DFT results

r²SCAN+rVV10 run on Ag7Sn3 (space group P21/m) finished: modulus of elasticity in shear = 23 GPa, elastic modulus (E) = 65 GPa
r²SCAN run on hexagonal YGaO3 (space group No. 185) finished: modulus of elasticity in shear = 80 GPa, elastic modulus (E) = 208 GPa
r²SCAN run on α-CaZn2(PO4)2 finished: modulus of elasticity in shear = 32 GPa, elastic modulus (E) = 83 GPa
r²SCAN run on tetragonal Ge5 Mn2 Ru1 (space group No. 118) finished: modulus of elasticity in shear = 69 GPa, elastic modulus (E) = 167 GPa
r²SCAN run on TmMn6Ga2Sn4 (space group P6/mmm) finished: modulus of elasticity in shear = 55 GPa, elastic modulus (E) = 130 GPa
r²SCAN run on cubic Al1 Dy1 (space group No. 221) finished: modulus of elasticity in shear = 39 GPa, elastic modulus (E) = 98 GPa
GGA-PBEsol run on TaN (space group P-62m) finished: modulus of elasticity in shear = 197 GPa, elastic modulus (E) = 493 GPa [measured: Young's modulus = 575.65 GPa (ε, 293 K)]
r²SCAN+rVV10 run on tetragonal Ag1 Ga5 Se8 (space group No. 111) finished: modulus of elasticity in shear = 20 GPa, elastic modulus (E) = 53 GPa
r²SCAN run on orthorhombic O8 Ru3 Ti1 (space group No. 71) finished: modulus of elasticity in shear = 102 GPa, elastic modulus (E) = 270 GPa
r²SCAN run on LaPd2Cu (space group Pnma) finished: modulus of elasticity in shear = 31 GPa, elastic modulus (E) = 85 GPa
r²SCAN+rVV10 run on monoclinic Ag1 Cr1 P2 S6 (space group No. 15) finished: modulus of elasticity in shear = 19 GPa, elastic modulus (E) = 49 GPa
r²SCAN run on K2SiN2 (space group Ibam) finished: modulus of elasticity in shear = 21 GPa, elastic modulus (E) = 55 GPa
r²SCAN+rVV10 run on monoclinic Ni1 Os1 Sb4 (space group No. 12) finished: modulus of elasticity in shear = 58 GPa, elastic modulus (E) = 149 GPa
r²SCAN run on Ca7BeZr12O32 (space group Cm) finished: modulus of elasticity in shear = 42 GPa, elastic modulus (E) = 112 GPa
r²SCAN+rVV10 run on monoclinic Ba1 C2 N2 S2 (space group No. 15) finished: modulus of elasticity in shear = 10 GPa, elastic modulus (E) = 26 GPa
r²SCAN+U run on rhombohedral F6 Ga1 Mo1 (space group No. 148) finished: modulus of elasticity in shear = 32 GPa, elastic modulus (E) = 74 GPa
r²SCAN run on orthorhombic Al1 Te1 Y2 (space group No. 63) finished: modulus of elasticity in shear = 40 GPa, elastic modulus (E) = 99 GPa
r²SCAN run on orthorhombic O5 Pa1 Sb1 (space group No. 64) finished: modulus of elasticity in shear = 76 GPa, elastic modulus (E) = 190 GPa
r²SCAN run on orthorhombic Al1 Ge1 Sc1 (space group No. 63) finished: modulus of elasticity in shear = 63 GPa, elastic modulus (E) = 155 GPa
r²SCAN run on AuBiAs (space group P213) finished: modulus of elasticity in shear = 24 GPa, elastic modulus (E) = 66 GPa
r²SCAN+rVV10 run on cubic La4 Sb3 (space group No. 220) finished: modulus of elasticity in shear = 30 GPa, elastic modulus (E) = 78 GPa
r²SCAN+rVV10 run on rhombohedral La2 Mg5 Zn12 (space group No. 166) finished: modulus of elasticity in shear = 47 GPa, elastic modulus (E) = 115 GPa
r²SCAN run on monoclinic Cd1 Cu2 Ge1 S3 Se1 (space group No. 8) finished: modulus of elasticity in shear = 28 GPa, elastic modulus (E) = 75 GPa
r²SCAN run on orthorhombic B4 La5 N9 (space group No. 57) finished: modulus of elasticity in shear = 68 GPa, elastic modulus (E) = 173 GPa
GGA-PBEsol run on monoclinic Ba2 Pd9 Sb3 (space group No. 15) finished: modulus of elasticity in shear = 31 GPa, elastic modulus (E) = 84 GPa
r²SCAN run on Sm8RhPd7Sb16 (space group I-4m2) finished: modulus of elasticity in shear = 32 GPa, elastic modulus (E) = 83 GPa
r²SCAN run on rutile WO2 (space group No. 136) finished: modulus of elasticity in shear = 162 GPa, elastic modulus (E) = 416 GPa
r²SCAN run on rhombohedral Co8 Ga1 Hf3 (space group No. 160) finished: modulus of elasticity in shear = 57 GPa, elastic modulus (E) = 154 GPa
r²SCAN run on Pr3NbO7 (space group Cmcm) finished: modulus of elasticity in shear = 76 GPa, elastic modulus (E) = 193 GPa
r²SCAN+rVV10 run on hexagonal Hg2 La1 (space group No. 191) finished: modulus of elasticity in shear = 27 GPa, elastic modulus (E) = 70 GPa
r²SCAN run on rhombohedral Na1 Se2 Y1 (space group No. 166) finished: modulus of elasticity in shear = 28 GPa, elastic modulus (E) = 69 GPa
r²SCAN run on tetragonal Ag1 Al2 (space group No. 140) finished: modulus of elasticity in shear = 17 GPa, elastic modulus (E) = 49 GPa